DFT results

- MoCr3 (Cmmm, orthorhombic): GGA-PBEsol distance from Cr to its farthest first-shell neighbor 2.991 Å
- CrTiCN (Cm, monoclinic), (001) in-plane biaxial strain of +2.4%: GGA-PBEsol distance from Cr to its farthest first-shell neighbor 2.123 Å, perpendicular strain ε_⊥ along the (001) normal -1.361 %
- Hf3Nb3CrN7 (Cm, monoclinic), (010) in-plane biaxial strain of +1.5%: DFT-LDA distance from Cr to its farthest first-shell neighbor 2.308 Å, perpendicular strain ε_⊥ along the (010) normal -1.055 %
- Ti2CrN3 (Immm, orthorhombic): GGA-PBEsol distance from Cr to its farthest first-shell neighbor 2.088 Å
- CoCrO4 (Cmcm, orthorhombic): GGA-PBE distance from Cr to its farthest first-shell neighbor 1.722 Å
- CrMnV2O8 (C2/m, monoclinic), (001) in-plane biaxial strain of -0.5%: DFT-LDA distance from Cr to its farthest first-shell neighbor 1.944 Å, perpendicular strain ε_⊥ along the (001) normal 0.434 %
- Cr2VTe4 (C2/m, monoclinic), (001) in-plane biaxial strain of -1%: GGA-PBEsol distance from Cr to its farthest first-shell neighbor 2.963 Å, perpendicular strain ε_⊥ along the (001) normal 0.520 %
- MoCrSb4 (P2), -2% biaxial strain in the (010) plane: GGA-PBE distance from Cr to its farthest first-shell neighbor 2.700 Å, perpendicular strain ε_⊥ along the (010) normal 1.667 %
- CrB (Cmcm, orthorhombic), (001) in-plane biaxial strain of -1.6%: GGA-PBEsol distance from Cr to its farthest first-shell neighbor 2.209 Å, perpendicular strain ε_⊥ along the (001) normal 0.938 %
- PtCrO2 (C2/m, monoclinic), uniaxially strained by +3% along [001]: GGA-PBE distance from Cr to its farthest first-shell neighbor 1.994 Å, average Poisson strain -1.076 %
- CrSBr (Pmmn, orthorhombic), at p = 2 GPa: rev-vdW-DF2 distance from Cr to its farthest first-shell neighbor 2.487 Å, relative change in volume ΔV/V_0 -6.341 %
- Cr2AlB2 MAB phase, (100) in-plane biaxial strain of -0.5%: GGA-PBEsol distance from Cr to its farthest first-shell neighbor 2.158 Å, perpendicular strain ε_⊥ along the (100) normal 0.230 %
- WCr3O8 (Cmmm), -0.8% biaxial strain in the (001) plane: GGA-PBEsol distance from Cr to its farthest first-shell neighbor 1.975 Å, perpendicular strain ε_⊥ along the (001) normal 0.638 %
- CrNbS4 (Cmmm, orthorhombic): GGA-PBEsol distance from Cr to its farthest first-shell neighbor 2.349 Å
- CrTiZrN3 (Imm2, orthorhombic), (001) in-plane biaxial strain of +1%: GGA-PBE distance from Cr to its farthest first-shell neighbor 2.221 Å, perpendicular strain ε_⊥ along the (001) normal -0.712 %
- CrFeB8 (P2/m, monoclinic), uniaxially strained by +1.5% along [100]: GGA-PBEsol distance from Cr to its farthest first-shell neighbor 2.247 Å, average Poisson strain -0.253 %
- CrGa4 (C2/m, monoclinic), (001) in-plane biaxial strain of +1%: GGA-PBE distance from Cr to its farthest first-shell neighbor 2.946 Å, perpendicular strain ε_⊥ along the (001) normal -0.769 %
- MoCrO6 (Amm2), +0.75% biaxial strain in the (001) plane: r²SCAN distance from Cr to its farthest first-shell neighbor 1.778 Å, perpendicular strain ε_⊥ along the (001) normal -0.931 %
- Cr2SeTe (Amm2), -0.75% biaxial strain in the (100) plane: GGA-PBEsol distance from Cr to its farthest first-shell neighbor 2.775 Å, perpendicular strain ε_⊥ along the (100) normal 0.928 %